1. In7GaO12 (space group C2/c, monoclinic), oxygen self-interstitial: HSE06 (remark: further charges may be stable) transition level above valence band (+2/0) 0.74 eV, transition level below conduction band (+2/0) 1.91 eV, transition level above valence band (0/-2) 2.47 eV, transition level below conduction band (0/-2) 0.19 eV
2. rubidium ruthenate(VI) (space group Pnma, orthorhombic), (010) surface plane, O termination above Rb2RuO2: r2SCAN outer atoms move out from slab middle (O) -0.16 Å
3. Na8GeAs4 (space group Fd-3m), As on Ge's site, in the growth that favours it most: r2SCAN with HSE06 band edges (remark: further charges may be stable) formation energy with Fermi level in mid gap 0.32 eV
4. BiFeO4 (space group I4_1md, tetragonal): r2SCAN+U calculated least direct gap 0.26 eV, calculated band gap with spin-orbit coupling 0.23 eV
5. bixbyite diindium trioxide, complex of silicon on the indium site and tin on the indium site: r2SCAN lowest energy found relative to the nearest pair (charge +2, 5.08 Å apart) 0.17 eV, lowest energy found relative to the nearest pair (charge +2, 5.13 Å apart) 0.10 eV
6. defect chalcopyrite zinc gallium telluride, gallium-site vacancy, Wyckoff position 2b at (0, 0, 0.5), most favourable chemical potential limit for the defect: r2SCAN+rVV10 with HSE06 band edges formation energy with Fermi level in mid gap 1.38 eV
7. AgCu2AsS4 (space group I-42m): r2SCAN calculated band gap 0.41 eV
8. (10-14)-oriented ilmenite-type zinc metatitanate surface, O termination above 2 O, from the bulk band edges: HSE06 electron affinity 3.58 eV
9. α-TeO2 (space group P41212), (001) surface, ending in O over Te: r2SCAN surface energy 0.60 J/m²
10. AgInS2 (space group Pna21), (100) surface, ending in AgInS2 over AgInS2 and AgInS2, from the bulk band edges: r2SCAN electron affinity 5.18 eV
11. indium gallium zinc oxide (space group P2/m, monoclinic), complex of tin on the gallium site and tungsten on the indium site, ordered arrangement of the alloy atoms: HSE06 (remark: Sn_Ga–W_In(+2) can rearrange into a lower defect) binding energy (positive if they attract) (Sn_Ga(+1) + W_In(+1) → Sn_Ga–W_In(+2)) -0.28 eV
12. (010)-oriented YVB4 surface (space group Pbam, orthorhombic), 2 B termination above Y: r2SCAN tensile surface stress averaged over directions -0.3 N/m